ordered Ta0.5Nb0.5Mo2 (P-3m1) | PET-OMat-S (machine-learned potential) | elastic stiffness constant C44 99.32 GPa | Poisson's ratio (Hill) 0.335 | longitudinal sound speed in the polycrystalline material 5.564 km/s | S-wave velocity of the polycrystalline material 2.769 km/s | Debye temperature ΘD from the average sound velocity 363.2 K